Computed values

| crystal | space group | case | functional | remark | result |
|---|---|---|---|---|---|
| rhombohedral BaTiO3 | - | silicon substitutional on barium | DFT-r2SCAN | - | nearest-neighbour Si–O distance, charge state +2 1.65 Å; magnitude of the Si displacement from its lattice site for defect charge +2 1.34 Å; nearest-neighbour Si–O distance, charge state 0 1.82 Å; magnitude of the Si displacement from its lattice site for defect charge 0 1.03 Å |
| HfZrO4 | P-1 | silicon substitutional on zirconium, an ordered alloy | DD-RSH-CAM | this charge state isn't settled | nearest-neighbour Si–O distance, charge state +4 1.67 Å; magnitude of the Si displacement from its lattice site for defect charge +4 0.58 Å |
| α-NbO2 | I41/a | interstitial Si | DFT-HSE06 | this charge state isn't settled | nearest-neighbour Si–O distance, charge state +4 1.68 Å |
| MgAl2O4 spinel | - | silicon interstitial defect | DFT-r2SCAN | - | nearest-neighbour Si–O distance, charge state +2 1.68 Å; nearest-neighbour Si–O distance, charge state 0 1.66 Å; nearest-neighbour Si–O distance, charge state -1 1.69 Å; nearest-neighbour Si–O distance, charge state -2 1.75 Å |